Na2CaGeCl6 (space group No. 146), -1.5% biaxial strain in the (0001) plane; vdW-DF-C09; calculated Eg^dir: 4.084 eV